Simulation summary

r2SCAN gives Y2Mn2B7C (Pmc21, orthorhombic) a modulus of elasticity in shear of 180 GPa and a Young's modulus E of 415 GPa.
HSE06 gives Ba3Mg4Ru2 (I4/mcm, tetragonal) a calculated Eg of 0.00 eV.
HSE06 predicts that Se48S7 (C2, monoclinic) has a formation enthalpy of 0.00 eV/atom.
r2SCAN predicts that Ca3N2 (Ia-3) has a magnetization M of 0.00 μ_B/atom.
HSE06 predicts that AgCuZnSiTe4 (Pc, monoclinic) has an average volume per atom of 28.5 Å³/atom.
r2SCAN predicts that a (112) slab of BaMg2AsN (Cmcm, orthorhombic) (remark: on (112), N next to Mg, H to N) has a DFT-r2SCAN energy of side-by-side NH3 dissociation products of -3.14 eV.
r2SCAN+rVV10 predicts that PbFCl-type zirconium oxysulfide has a density ρ of 5.64 g cm⁻³, a signed distance to the hull of all other phases (positive above) of 8 meV atom⁻¹ and a cohesive energy of 6.81 eV/atom. Experimentally, ZrOS (cubic, P213) has a density of 4.87 g/cm³.
r2SCAN predicts that NaCaAu2As2 (P-6m2) has a magnetization M of 0.00 μ_B/atom.
r2SCAN gives Ba3PO2N2H (Pnma, orthorhombic) a formation enthalpy of -1.83 eV/atom.
PBEsol gives TiO (titanium monoxide) (P-62m, hexagonal) a K0 of 238 GPa.
r2SCAN+U predicts that delafossite platinum cobaltate has a magnetization M of 0.00 μ_B/atom.
PBEsol gives Zr2ON2 (C2/c, monoclinic) a modulus of elasticity in shear of 86 GPa and a Young's modulus E of 226 GPa.
r2SCAN+U gives the (011) surface of VO2 (C2/c) (on: cation) an E_ads(H2O) on a metal or metalloid ion of -1.32 eV, an E_ads(NH3) on a metal or metalloid ion of -1.54 eV and a relative energy of adsorption ΔEad(H2O) − ΔEad(NH3) at a surface metal or metalloid ion of 0.22 eV.
r2SCAN predicts that Ir4Al3Si (Im-3m) has a formation enthalpy of -0.82 eV/atom.
r2SCAN gives Ca2AcPI4 (P3m1) a modulus of elasticity in shear of 7 GPa and a Young's modulus E of 18 GPa.
r2SCAN predicts that a (11-22) slab of BaTiO3 (barium titanate) (P63/mmc, hexagonal) has a surface energy γ of 1.01 J/m^2.